Simulation summary

Formula  Case  Method  Remark  Initial-state Ga 1s core-level shift (CLS) from the mean Ga binding energy in the defect-free film [eV]  ΔEB(Ga 1s, initial state) with respect to the same site in the defect-free cell [eV]
amorphous gallium-zinc oxide (1:2 Ga:Zn)  Ga atom (neighbours O at 1.92, 1.93, 1.95 and 1.97 Å; H at 1.68 Å; nearest metal Zn at 2.96 Å; 1.68 Å from the defect) at an O vacancy holding one H (charge +1; as H on metal; the missing O was bonded to 1 Ga and 3 Zn; nearest metals Ga at 1.8 Å, Zn at 1.9 Å, Zn at 2.4 Å, Zn at 3.0 Å and Zn at 3.2 Å)  r2SCAN  not checked against measurements; a learned potential made the glass; without the cell's charged background, about 0.2 eV higher per unit of positive charge; with the core hole its sign may differ  0.15  0.00